Computed values

compound	system	functional	remark	result
the reaction Rh(CH2CHCH2)(CO)2* → Rh(CO)2* + CH2CHCH2* on Rh(111) precovered with 6.0 NH per nm²	1.01 nm² cell	RPBE//rev-vdW-DF2	the barrier may be too high, as the path starts above the reactants' lowest state; the layer rearranges into a higher form than its reference, and a lower one may exist; DFT didn't follow the whole path	apparent activation barrier, referenced to the gas-phase reactant 1.28 eV; coverage-induced shift of the transition-state energy from its clean-surface value, both relative to the gas phase 1.98 eV
reaction Mo(CH2CHCH2)Cp(CO)2* → Mo(CH2CHCH2)(CO)2* + (Cp)* on Mo(110) precovered with 4.6 O per nm²	lateral cell area: 1.75 nm²	r2SCAN+rVV10//rev-vdW-DF2	the same calculation in rev-vdW-DF2 missed its lab check on clean surfaces' barriers; the barrier may be too high, as the path starts above the reactants' lowest state; any barrier to entering the layer is left out; DFT didn't follow the whole path	apparent activation barrier, referenced to the gas-phase reactant -3.01 eV
the reaction O2* → 2 O* on Ir(111) precovered with 7.8 CO per nm²	1.03 nm² cell	rev-vdW-DF2	this method missed its lab check on clean surfaces' barriers; any barrier to entering the layer is left out	apparent activation barrier, referenced to the gas-phase reactant -1.16 eV
reaction Ru(dmpd)2* → Ru(dmpd)* + dmpd* on Ru(0001) precovered with 3.8 NH per nm²	1.59 nm² cell, dmpd: 2,4-dimethylpentadienyl	optB88-vdW//rev-vdW-DF2	the same calculation in rev-vdW-DF2 missed its lab check on clean surfaces' barriers; the path may rise further; any barrier to entering the layer is left out; only an estimate, as no saddle converged	apparent activation barrier, referenced to the gas-phase reactant -0.30 eV